Simulation summary

the entrance-channel complex of gas-phase protonolysis, Ta(N(CH3)2)5 + HCOOH → Ta(N(CH3)2)4(HCOO) + HN(CH3)2 (2S+1 = 1) was studied in ωB97X-D3(BJ), where its r_Ta–N (bond cleaved in the reaction) equals 2.16 angstrom, its MBO of the Ta–N bond that breaks in the reaction equals 0.69, its r_H–O (bond cleaved in the reaction) equals 1.04 angstrom, its MBO of the H–O bond that breaks in the reaction equals 0.77, its tantalum–oxygen distance for the bond that the reaction forms equals 3.56 angstrom and its Mayer bond order for the tantalum–oxygen bond established in the course of the reaction equals 0.09.